DFT results

r²SCAN predicts that trigonal HfRuRh2In2 in P3m1 has a net magnetic moment μ of 0.00 μB per atom. r²SCAN predicts that orthorhombic Hf7CuAl in Cmmm has a net magnetic moment μ of 0.00 μB per atom. r²SCAN predicts that alpha-Ta2C in P-3m1 has a net magnetic moment μ of 0.00 μB per atom. In experiments on Co20Al3B6 (Fm-3m), the saturation moment per atom is 0.41 μB (Cr23C6 type). r²SCAN gives Co20Al3B6 in Fm-3m a net magnetic moment μ of 0.80 μB per atom. r²SCAN gives monoclinic In4GaN5 in P2_1 a net magnetic moment μ of 0.00 μB per atom. r²SCAN predicts that TiTa2VC2 in P3m1 (remark: the magnetic order is undecided) has a net magnetic moment μ of 0.06 μB per atom. r2SCAN+rVV10 predicts that trigonal BeGeN2 in P3m1 has a net magnetic moment μ of 0.00 μB per atom. r²SCAN gives monoclinic Ta5N8F in C2/m a net magnetic moment μ of 0.00 μB per atom. r²SCAN gives trigonal La2Y2O5(O2) in P-3m1 a net magnetic moment μ of 0.00 μB per atom. r²SCAN gives orthorhombic NbMo2BC in Cmcm a net magnetic moment μ of 0.00 μB per atom. r²SCAN gives cubic Mo2Ni3P in P4_332 (remark: the magnetic order is undecided) a net magnetic moment μ of 0.00 μB per atom. r²SCAN predicts that C14 Laves phase ScRe2 has a net magnetic moment μ of 0.00 μB per atom. r²SCAN predicts that tetragonal YIr2Si2 in P4/nmm has a net magnetic moment μ of 0.00 μB per atom. r²SCAN predicts that tetragonal NaBaTiSbO6 in P4/nmm has a net magnetic moment μ of 0.00 μB per atom. r²SCAN predicts that trigonal ZnMnO2 in P3m1 has a net magnetic moment μ of 0.00 μB per atom. r²SCAN predicts that V4Ga2C in Fd-3m has a net magnetic moment μ of 0.00 μB per atom. r2SCAN+rVV10 gives tetragonal HgCdS2 in I-42d a net magnetic moment μ of 0.00 μB per atom. r²SCAN gives FeB-type HfSi a net magnetic moment μ of 0.00 μB per atom. r²SCAN gives tetragonal Sr3Cu2Sc2O5S2 in I4/mmm a net magnetic moment μ of 0.00 μB per atom. r²SCAN gives orthorhombic TiTa2InB4 in Pmmm a net magnetic moment μ of 0.00 μB per atom. GGA-PBEsol gives tetragonal W2B in I4/mcm a net magnetic moment μ of 0.00 μB per atom. r²SCAN gives orthorhombic ZrTiSi in Fmmm a net magnetic moment μ of 0.00 μB per atom. GGA-PBEsol gives orthorhombic Sc2Ti2V3W5B8C4 in Amm2 a net magnetic moment μ of 0.00 μB per atom. r²SCAN gives cubic In3ClF2 in P2_13 a net magnetic moment μ of 0.00 μB per atom.